HISS gives a neutral Ge-on-As antisite (site 4 of 4) in a sheet of GeAs2 (48-atom cell) (remark: doubtful) a theoretical widest band gap in the vicinity of the Fermi level of 0.884 eV.